DFT results

| crystal | symmetry | theory | result |
|---|---|---|---|
| ClNbO₈Pb₂Se₂ | No. 4 | DFT-r2SCAN | Se–O nearest-neighbor distance 1.67 Å; Nb–O nearest-neighbor distance 1.78 Å; Pb–O nearest-neighbor distance 2.50 Å; Pb–Cl nearest-neighbor distance 2.89 Å |
| FeCl2 | C2/m | r²SCAN+U+rVV10 | Fe–Cl nearest-neighbor distance 2.48 Å |
| N₂SeU₂ | No. 164 | DFT-r2SCAN | U–N nearest-neighbor distance 2.28 Å; U–Se nearest-neighbor distance 3.04 Å |
| tetragonal spinel Cu₂GeO₄ | - | DFT-r2SCAN | Ge–O nearest-neighbor distance 1.77 Å; Cu–O nearest-neighbor distance 1.94 Å |
| spinel S₄Sc₂Zn | - | DFT-r2SCAN | Zn–S nearest-neighbor distance 2.35 Å; Sc–S nearest-neighbor distance 2.58 Å |
| PtSSe | No. 12 | r²SCAN+rVV10 | Pt–S nearest-neighbor distance 2.38 Å; Pt–Se nearest-neighbor distance 2.50 Å |
| Ba2SrIr | Cmmm | r²SCAN+rVV10 | Ba–Ir nearest-neighbor distance 2.98 Å; Sr–Ir nearest-neighbor distance 3.03 Å |
| Ba₂₀Ga₅Ir₇O₄₄ | No. 6 | DFT-r2SCAN | Ga–O nearest-neighbor distance 1.80 Å; Ir–O nearest-neighbor distance 1.89 Å; Ba–O nearest-neighbor distance 2.48 Å |
| CdZnSe2 | I-42d | r²SCAN+rVV10 | Zn–Se nearest-neighbor distance 2.45 Å; Cd–Se nearest-neighbor distance 2.64 Å |
| N₄TaTi₄ | No. 87 | DFT-r2SCAN | Ti–N nearest-neighbor distance 2.07 Å; Ta–N nearest-neighbor distance 2.13 Å |
| Mg3Sb2 | P-3m1 | r²SCAN+rVV10 | Mg–Sb nearest-neighbor distance 2.81 Å |
| BN₄Zr₅ | No. 87 | DFT-r2SCAN | Zr–N nearest-neighbor distance 2.30 Å; Zr–B nearest-neighbor distance 2.31 Å |
| eta-manganese(II) nitride | No. 139 | DFT-r2SCAN | Mn–N nearest-neighbor distance 1.93 Å |
| Ca₂GaIr | No. 160 | r²SCAN+rVV10 | Ir–Ga nearest-neighbor distance 2.45 Å; Ca–Ga nearest-neighbor distance 3.08 Å; Ca–Ir nearest-neighbor distance 3.08 Å |
| MgOSc₂ | No. 166 | DFT-r2SCAN | Sc–O nearest-neighbor distance 2.22 Å; Sc–Mg nearest-neighbor distance 3.21 Å |
| As₃W₂ | No. 12 | DFT-r2SCAN | distance between nearest arsenic atoms 2.49 Å; W–As nearest-neighbor distance 2.52 Å |